Simulation summary

Crystal	Space group	Case	Method	Work function [eV]
yttrium diboride (YB$_{2}$)	-	(11$\bar{2}$0) thin film, roughly 10 Å in thickness, outermost Y sites occupied by Al	GGA-PBEsol	5.2
AgAl	P-6m2	(11-20) surface, 5.8 Å film	GGA-PBEsol	4.1
(010) Ti$_{6}$C$_{5}$N surface	C2/m	film thickness 13.5 Å	r²SCAN	4.0
MnCoAl$_{2}$ intermetallic	-	(110) thin film, roughly 8 Å in thickness, outermost Al sites occupied by Ga	GGA-PBE	4.7